Simulation summary

Task: estimate the transition-state theory on r2SCAN+rVV10 result for the reaction H* + H* → H2(g) (recombinative desorption) at neighbouring atoms of two dimers in one row (Si-H and Si-H) on otherwise clean Si(001)-2×1, strained by +1.5% in its plane (2.44 nm² cell) (remark: this method missed its lab check on barriers; a bare dimer is flat rather than buckled in some state; on this stretched face a flat dimer may be lower).
Answer: common logarithm of the reaction rate constant over the barrier (s⁻¹) at T = 400 °C -2.7, common logarithm of the reaction rate constant over the barrier (s⁻¹) at T = 600 °C 1.2, common logarithm of the reaction rate constant over the barrier (s⁻¹) at T = 800 °C 3.6 and common logarithm of the reaction rate constant over the barrier (s⁻¹) at T = 1000 °C 5.2

Task: estimate the optB86b-vdW result for untwisted double-layer MoS2 with staggered AbA BcB stacking order (stacking written from the bottom layer up, anion sites capitalized) (remark: not checked against measurements).
Answer: valence band edge referenced to the upper vacuum level -5.710 eV and conduction band edge Ec relative to the vacuum level on the upper side -4.413 eV

Task: estimate the LAK + Boltzmann transport with a constant relaxation time result for LaMg2Cu9 (space group P63/mmc) (DFT-r2SCAN optimised crystal structure) (remark: the same calculation in r2SCAN missed its lab check on Hall coefficients for a constant mean free path).
Answer: ordinary low-field Hall coefficient RH for B ∥ a at 295 K (negative for electrons) 3.94 ×10⁻¹⁰ m³/C, low-field ordinary Hall coefficient RH at 295 K for B ∥ c -3.77 ×10⁻¹⁰ m³/C and orientationally averaged weak-field ordinary Hall coefficient at 295 K 1.37 ×10⁻¹⁰ m³/C

Q: What does B2GP-PLYP-D3(BJ)//ωB97X-D3(BJ) give for the gas-phase dissociative ionization e⁻ + BuPO3H2 → CH2CH2P(O)(OH)2⁺ (rearranged) + C2H5 + 2 e⁻ (parent molecule: butylphosphonic acid) (remark: not checked against measurements)?
A: The thermochemical reaction threshold ΔE(0 K) is 11.26 eV.